DFT results

Within HSE06-D3(BJ)//r2SCAN+rVV10 with a CCSD(T) cluster correction, the reaction AsH3(g) + Cl* → AsH2* + HCl(g) (exchange with a surface group; the two bonds swap partners) at a surface Si atom on Cl-covered Si(001)-2×1 (2.36 nm² cell) (remark: not checked against measurements; includes a rearrangement after desorption) is found to have an overall barrier (largest rise from any state to a later one, desorption included) of 1.30 eV.

Within r2SCAN+rVV10 on rescaled rev-vdW-DF2 geometries, outward diffusion of O at the Cu(111) surface (2.0 O atoms/nm², from its most stable site 2.15 to 4.3 Å deep to that up to 2.15 Å deep) is found to have an overall barrier (without zero-point energy) of 1.00 eV.

O diffusion into the Si-terminated C54-TiSi₂(111) surface (axes a < b < c, 1.5 O atoms/nm², from its most stable site up to 2.15 Å deep to that 2.15 to 4.3 Å deep) was studied in RPBE on rescaled rev-vdW-DF2 geometries (remark: not checked against measurements; the clean surface is partly reconstructed), where its overall barrier (without zero-point energy) equals 0.57 eV.

Within BEEF-vdW on rescaled rev-vdW-DF2 geometries, near-surface N out-diffusion in Mo(110) (1.8 N nm⁻², initial state: lowest-energy site 2.15–4.3 Å deep, final state: lowest-energy site ≤ 2.15 Å deep) is found to have an overall barrier (without zero-point energy) of 1.07 eV.

inward diffusion of N at the ferromagnetic Co(0001) surface (2.1 N/nm², most stable surface site → most stable subsurface site within the top 2.15 Å) was studied in r2SCAN+rVV10 on rescaled rev-vdW-DF2 geometries, where its overall barrier (without zero-point energy) equals 1.65 eV.

Within RPBE//r2SCAN+rVV10, the etch step *Hf + *OH + HF(g) + HF(g) → *Hf-F + HF(g) + H2O(g) (HF turning OH into H2O, with a second HF as the proton's relay) on aminated monoclinic-phase HfO₂(001) whose surface holds 3.8 bridging NH₂ and 3.8 bridging OH per nm² (1.06 nm^2 surface supercell) (remark: not checked against measurements; no saddle was found; other bonds change too; the surface is metastable, as it has a lower form) is found to have an overall barrier (largest rise from any state to a later one, desorption included) of 0.66 eV.

Within HSE06-D3(BJ)//r2SCAN+rVV10, the reaction O-Zr(NMe2)3* + H → O-Zr(NMe2)2(NMeCH2)* + H2 (hydrogen abstraction by a radical; following O-H* + Zr(NMe2)4 → O-Zr(NMe2)3* + HNMe2; the grafted Zr is bonded to one O and one OH of the surface) on OH-terminated α-cristobalite SiO₂(101), 4.9 single SiOH/nm² (periodic surface cell, 1.63 nm²) (remark: not checked against measurements; no saddle was found) is found to have an overall barrier (largest rise from any state to a later one, desorption included) of 0.11 eV.

inward diffusion of H at the Ir(100) surface (1.7 H atoms/nm², from its most stable site up to 2.15 Å deep to that 2.15 to 4.3 Å deep) was studied in rev-vdW-DF2 (remark: the real surface reconstructs, unlike this one), where its overall barrier (without zero-point energy) equals 0.28 eV, its zero-point correction to the barrier equals 0.08 eV and its rate prefactor (300 °C) equals 5.8e+12 s⁻¹.

The reaction GeH4(g) + Cl* → H* + GeH3Cl(g) (exchange with a surface group; the two bonds swap partners) at a surface Ge atom on Cl-passivated Ge(110) (periodic surface cell, 1.36 nm²) was studied in ωB97M-V//r2SCAN+rVV10 (remark: not checked against measurements; includes a rearrangement after desorption; includes the strain of a crowded layer), where its overall barrier (largest rise from any state to a later one, desorption included) equals 2.07 eV.

The etch step *NbOCl + *Cl → NbOCl2(g) (the Nb is an adatom, and takes Cl from the terrace) on Nb(110) with 4.9×10¹⁴ Cl/cm² on its terrace (1.23 nm^2 surface supercell) was studied in rev-vdW-DF2//r2SCAN+rVV10 (remark: not checked against measurements; the open-shell product is less sure; the saddle may be that of another motion), where its overall barrier (largest rise from any state to a later one, desorption included) equals 4.88 eV.

Within rev-vdW-DF2, N out-diffusion at the Al-terminated θ-CuAl₂(001) surface (N coverage 9.6 atoms/nm² (7 per cell), most weakly bound atom moving from its most stable subsurface site (depth ≤ 2.15 Å) to its most stable surface site, the rest staying adsorbed) (remark: not checked against measurements; the layer reconstructs the surface, and other reconstructions may be lower; a whole plane shifted sideways, so it may depend on the slab's size; metastable, as a structure with another adatom moved lies lower; a lower route may have been missed) is found to have an overall barrier (without zero-point energy) of 1.02 eV, a zero-point correction to the barrier of -0.04 eV and a rate prefactor (300 °C) of 1e+13 s⁻¹.

Within ωB97M-V//r2SCAN+rVV10, the reaction O-H* + RuCp2 → O-Ru(C5H5)* + CpH (first ligand exchange) on OH-terminated α-Al₂O₃(0001) with a bridging-OH coverage of 15.3 per nm² (periodic surface cell, 1.37 nm²) (remark: r2SCAN+rVV10 missed its lab check on barriers; a lower path may exist; includes a rearrangement after desorption) is found to have an overall barrier (largest rise from any state to a later one, desorption included) of 3.78 eV.